| crystal | space group | case | theory | remark | result |
|---|---|---|---|---|---|
| wurtzite gallium nitride | P6_3mc | P_i defect | hybrid DFT (HSE06) | - | distance from the P atom to its nearest neighbour, N (charge +3) 1.73 Å; distance from the P atom to its nearest neighbour, N (charge +1) 1.72 Å; distance from the P atom to its nearest neighbour, N (charge 0) 1.61 Å; distance from the P atom to its nearest neighbour, N (charge -1) 1.68 Å |
| boron nitride | F-43m | P_i defect | hybrid DFT (HSE06) | the guest may have taken a host atom's site | distance from the P atom to its nearest neighbour, N (charge +3) 1.68 Å; distance from the P atom to its nearest neighbour, N (charge +1) 1.68 Å; distance from the P atom to its nearest neighbour, N (charge 0) 1.69 Å |
| InAl7N8 | Cm | P on Al's site, an ordered alloy, on the 2a site with 4 N neighbours at a mean 1.91 Å | hybrid DFT (HSE06) | - | distance from the P atom to its nearest neighbour, N (charge +2) 1.68 Å; displacement of the P atom from the lattice site (charge +2) 0.01 Å; distance from the P atom to its nearest neighbour, N (charge 0) 1.78 Å; displacement of the P atom from the lattice site (charge 0) 0.16 Å |
| wurtzite AlN | P63mc | P on Al's site | DD-RSH-CAM | - | distance from the P atom to its nearest neighbour, N (charge -4) 1.88 Å; displacement of the P atom from the lattice site (charge -4) 0.82 Å |
| silicon carbodiimide nitride | Aea2 | P_Si defect | DD-RSH-CAM | - | distance from the P atom to its nearest neighbour, N (charge +1) 1.60 Å; displacement of the P atom from the lattice site (charge +1) 0.03 Å; distance from the P atom to its nearest neighbour, N (charge -1) 1.72 Å; displacement of the P atom from the lattice site (charge -1) 0.46 Å |
| wurtzite indium nitride | P6_3mc | P_i defect | hybrid DFT (HSE06) | the guest may have taken a host atom's site | distance from the P atom to its nearest neighbour, N (charge +5) 1.69 Å |
| alpha-silicon nitride | - | P_N defect, 6c site, 3-fold coordinated by silicon, average site–Si distance 1.73 Å | DFT (r2SCAN) | - | distance from the P atom to its nearest neighbour, N (charge +2) 1.96 Å; displacement of the P atom from the lattice site (charge +2) 0.96 Å; distance from the P atom to its nearest neighbour, Si (charge +1) 2.11 Å; displacement of the P atom from the lattice site (charge +1) 0.55 Å; distance from the P atom to its nearest neighbour, Si (charge 0) 2.07 Å; displacement of the P atom from the lattice site (charge 0) 0.64 Å |
| Ta3N5 | Cmcm | P on Ta's site, on the 8f site with 6 N neighbours at a mean 2.09 Å | DD-RSH-CAM | this charge state isn't settled | distance from the P atom to its nearest neighbour, N (charge +4) 1.61 Å; displacement of the P atom from the lattice site (charge +4) 0.73 Å; distance from the P atom to its nearest neighbour, N (charge +3) 1.61 Å; displacement of the P atom from the lattice site (charge +3) 0.63 Å; distance from the P atom to its nearest neighbour, N (charge 0) 1.65 Å; displacement of the P atom from the lattice site (charge 0) 0.29 Å |